First-principles data

Task: estimate the SevenNet-l3i5 (machine-learned potential) result for N substituting for O in SrLa2AlO (P2/m) (1 in 6).
Answer: substitution energy 2.99 eV